{"compound": "ordered Hg0.5Zn0.5Se", "space_group": "Pna2_1, #33", "system": "missing Hg atom, defect formation energy minimized over growth conditions", "method": "r2SCAN+rVV10 with HSE06 band edges", "remark": "further charges may be stable", "formation energy with Fermi level at valence band top (charge +4) [eV]": 2.39, "formation energy with Fermi level at valence band top (charge +3) [eV]": 1.83, "formation energy with Fermi level at valence band top (charge +2) [eV]": 1.43, "formation energy with Fermi level at valence band top (charge 0) [eV]": 1.78, "formation energy with Fermi level at valence band top (charge -1) [eV]": 2.01, "formation energy with Fermi level at valence band top (charge -2) [eV]": 2.45}